Q: What does hybrid DFT (HSE06) give for GaBP2 (P-4m2) (on the lattice of InBP2)?
A: The calculated smallest direct gap is 1.806 eV.

Task: estimate the DFT (PBEsol) result for Rh2P (Pnma) (remark: doubtful).
Answer: density of states within about 0.4 eV of the Fermi level 0.640 states/eV per atom

Q: What does DFT (PBE) give for RuFeAl2 (P4/mmm) (at 4 GPa)?
A: The calculated band gap is 0.00 eV.

Q: What does MACE-MPA-0 (machine-learned potential) give for GaPV (No. 189)?
A: The lowest optical phonon at the zone centre (negative if imaginary) is 88.07 cm⁻¹.

Q: What does DFT (PBE) give for BaAl2HfO6 (Imm2) (on the lattice of SrAl2HfO6)?
A: The mean distance to the nearest neighbour is 1.975 Å and the mean distance from the Ba site to its 5 nearest neighbours is 2.549 Å.

Q: What does DFT (LDA) give for RuPtCu2Al8 (C222) (-2.25% biaxial strain in the (001) plane)?
A: The density of states within about 0.4 eV of the Fermi level is 0.401 states/eV per atom, the energy relative to the unstrained cell is 10.89 meV/atom and the mean in-plane stress, positive in tension is -5.793 GPa.

Task: estimate the rigid-ion Morse (force field) result for Ba₂O₆SnTi (No. 99) (remark: doubtful).
Answer: volume 13.4 Å³/atom

Q: What does rVV10 give for AsI₂PbSc (No. 187)?
A: The density is 4.702 g/cm³, the mean distance to the nearest neighbour is 3.015 Å, the lattice constant a is 4.437 Å, the lattice constant c is 12.03 Å and the mean distance from the Sc site to its 3 nearest neighbours is 2.562 Å.